Computed values

| Compound | Space group | Case | Functional | Electrical resistivity at 300 K [micro-ohm cm] |
|---|---|---|---|---|
| Zr-Ni-Cu compound ZrNi4Cu | F-43m, cubic | - | r²SCAN | 13.9 |
| Hf-Ni-Al compound HfNi6Al | P4/mmm, tetragonal | - | GGA-PBEsol | 18.7 |
| V-Mo-Ru compound V3Mo2Ru | P4/mmm, tetragonal | - | GGA-PBEsol | 10.3 |
| Ti2Ru3RhAl2 | I-4m2 | - | r²SCAN | 17.7 |
| SrPdCuGe2 (strontium palladium copper germanide) | I-4m2, tetragonal | - | r²SCAN | 23.3 |
| Ru-Ir-Ni-Al compound Ru2IrNi2Al5 | P4mm, tetragonal | uniaxial [100] strain of +1.5% | GGA-PBEsol | 12.9 |
| Mg-Sc-Cu compound Mg2ScCu | F-43m, cubic | - | GGA-PBEsol | 22.1 |
| Hf2ZrTiN2 (hafnium zirconium titanium nitride) | Amm2, orthorhombic | - | GGA-PBEsol | 27.0 |
| HfZrO (hafnium zirconium oxide) | P3m1, trigonal | - | r²SCAN | 23.5 |
| Lu2S (lutetium sulfide) | P6_3mc, hexagonal | - | r²SCAN | 129.5 |
| W2TiB2 (tungsten titanium boride) | P4/mbm, tetragonal | - | r²SCAN | 14.2 |
| Sc2HfN2 (scandium hafnium nitride) | Immm, orthorhombic | - | GGA-PBEsol | 22.8 |